| compound | space group | system | method | separation between the gallium atom and each of its 4 nearest tellurium atoms [angstrom] | k_stretch(Ga–Te) for the 4 nearest Te atoms [eV/Å²] |
|---|---|---|---|---|---|
| ZnTe | F-43m | Ga on Zn's site, charge +1 | hybrid DFT (HSE06) | 2.65 | 4.6 |